{"compound": "cubic Cs2B12H12", "space_group": "Fm-3", "system": "electron transport", "method": "r2SCAN + spin-orbit coupling", "thermoelectric power (TEP) at 600 K with doping of 1e+18 per cubic centimetre [μV K⁻¹]": -509, "thermoelectric power (TEP) at 600 K with doping of 1e+19 per cubic centimetre [μV K⁻¹]": -313, "thermoelectric power (TEP) at 600 K with doping of 1e+20 per cubic centimetre [μV K⁻¹]": -135}